Calculations on Ta3Nb5N6 (Amm2) with PET-OMat-S (machine-learned potential) yield a polycrystalline shear modulus in the Voigt-Reuss-Hill approximation of 118.2 GPa, a Hill-averaged Young's modulus of 310.2 GPa, a max. Γ phonon freq. (computed cell) of 582.3 1/cm, an alloy formation enthalpy from the I4/mmm parent compounds Nb4N3 and Ta4N3 of -18.59 meV atom⁻¹, a VRH Poisson's ratio of 0.312 and an isotropic aggregate V_P of 6.375 km/s. Calculations on Ga2Al2P3Sb (P3m1) with PET-OMat-S (machine-learned potential) yield a polycrystalline shear modulus in the Voigt-Reuss-Hill approximation of 32.57 GPa, a Hill-averaged Young's modulus of 84.15 GPa, a C11 of 113.7 GPa, a C12 of 41.65 GPa, a C13 of 40.55 GPa and a C33 of 135.3 GPa. With BEEF-vdW, we obtain for Sr2ZnSeO6 (Fm-3m) a polycrystalline shear modulus in the Voigt-Reuss-Hill approximation of 66.81 GPa, a Hill-averaged Young's modulus of 169.2 GPa, a C11 of 185.3 GPa, a C12 of 88.52 GPa, a C44 of 82.94 GPa and a max. Γ phonon freq. (computed cell) of 666.1 1/cm. Calculations on BaAu3TlIn2 (Pm) with GGA-PBEsol (remark: doubtful: the differences between the cells may be largely numerical noise or rounding) yield a polycrystalline shear modulus in the Voigt-Reuss-Hill approximation of 21.88 GPa and a Hill-averaged Young's modulus of 59.18 GPa.